Task: estimate the r2SCAN+rVV10 result for a surface Ir atom (bonded to H and 9 Ir; level with the adsorbate-free surface's top heavy atom; one of 2 alike) beside the adsorbed product of the step NMe2* → MeN=CH2* + H* (earlier: NMe2 is adsorbed alone) on bare Ir(111) (coverage 0.98 per nm²) (remark: the product may have lower forms).
Answer: internuclear distance of the iridium-hydrogen bond 1.91 angstrom, shortest Ir-Ir bond distance 2.65 angstrom and longest Ir–Ir bond length 2.84 angstrom